{"compound": "Rb2SiP2", "space_group": "Ibam", "method": "r2SCAN+rVV10", "bulk modulus [GPa]": 26}
{"compound": "cubic disodium tungstate", "method": "HSE06", "calculated band gap [eV]": 6.7}